{"compound": "a 4-atom In cluster on Si(111), with one H on each top Si atom", "system": "lowest flat-lying form", "method": "r2SCAN+rVV10", "smallest In-In separation within the cluster [angstrom]": 2.95, "nearest-neighbor distance to a surface H atom [angstrom]": 2.19, "cluster charge by Bader (QTAIM) partitioning [e]": 0.36, "net Hirshfeld spin moment of the cluster [μ_B]": 0.0, "cluster–support adhesion energy, E_adh (gas-phase cluster fixed in the adsorbed geometry as reference, positive for binding) [eV]": 0.87}
{"compound": "In_4 on TiN(111) whose next N layer is fully replaced by O", "system": "lowest-energy structure lying parallel to the surface", "method": "r2SCAN+rVV10", "remark": "an idealized termination", "smallest In-In separation within the cluster [angstrom]": 3.74, "nearest-neighbor distance to a surface O atom [angstrom]": 2.31, "cluster charge by Bader (QTAIM) partitioning [e]": 3.07, "net Hirshfeld spin moment of the cluster [μ_B]": 0.0, "cluster–support adhesion energy, E_adh (gas-phase cluster fixed in the adsorbed geometry as reference, positive for binding) [eV]": 7.15}